Calculated properties

PET-MAD-S 1.6 (machine-learned potential) run on SrWF6 (P312) finished: lowest optical phonon frequency at Γ (imaginary shown as negative) = 45.51 cm-1
DFT-r2SCAN run on In2Al3As2Sb3 (R3m), at the lattice parameters of In2Ga3As2Sb3 (remark: without LO-TO splitting) finished: highest-frequency Γ mode without LO–TO splitting = 355 cm-1
PET-OMAD-S (machine-learned potential) run on Pb4CdTe5 (R-3m) finished: lowest optical phonon frequency at Γ (imaginary shown as negative) = 31.24 cm-1
PBEsol+SOC run on Sr2Cr2OTe2F2 (I4/mmm), under 12 GPa pressure finished: net magnetic moment μ = 0.80 μB per atom